Calculations on the W-Mo compound WMo10 (space group #12) with MACE-MPA-0 (machine-learned potential) yield a shear modulus (Hill average) of 114.2 GPa, a Young's modulus (Hill average) of 305.4 GPa, a Poisson's ratio (Hill average) of 0.338, a longitudinal speed of sound in a polycrystal of 6.511 km/s, a transverse speed of sound in a polycrystal of 3.221 km/s and an elastic Debye temperature of 430.0 K.

Calculations on CoSe (cobalt selenide) (space group #166) with r²SCAN (remark: doubtful: it includes the strain energy of another functional's geometry) yield an energy of formation of -0.14 eV/atom. Experiment gives CoSe (P63/mmc) a formation enthalpy of -14.6 kcal/mol (298 K).

With HSE06, we obtain for a Bi-on-As substitution (Bi_As) in Ge2As2Te5 (space group #164) (substitution level 1/8) (remark: doubtful: it includes the strain energy of another functional's geometry) a substitution energy of -0.56 eV.

Calculations on the (1 1 0) face of Mg-Hf-Ni-Zn compound MgHfNiZn (space group #216) (4.4-Å-thick slab) with PBEsol yield a calculated band gap of 0.00 eV.